r2SCAN gives a neutral Cu vacancy in Sr9Cu2Zn4O14 (C2/m) (Cu-rich) a defect formation enthalpy ΔH$_{f}$ of 1.9 eV.
r2SCAN predicts that dilute-limit Ga incorporation in SnGe$_{7}$ (tin germanide) (P-43m, no. 215) (remark: it replaces Sn) has a solution energy referenced to the solute chemical potential at saturation of -0.20 eV and a volume change of -12.0 Å³ per solute atom.